Within SevenNet-l3i5 (machine-learned potential), In5N4P [R3m] (at 20 GPa) (remark: without LO-TO splitting) is found to have a highest-frequency Γ mode without LO–TO splitting of 624 cm⁻¹.
Within CHGNet 0.3.0 (machine-learned potential), Cu3Au-type VIr3 (at 3 GPa) (remark: without LO-TO splitting) is found to have a highest-frequency Γ mode without LO–TO splitting of 176 cm⁻¹.
Within r2SCAN meta-GGA, Au2MgSiTe4 [I-4] (remark: without LO-TO splitting) is found to have a highest-frequency Γ mode without LO–TO splitting of 329 cm⁻¹.
NaTlInNbTe4 [I222] was studied in GGA-PBEsol (remark: without LO-TO splitting), where its highest-frequency Γ mode without LO–TO splitting equals 259 cm⁻¹.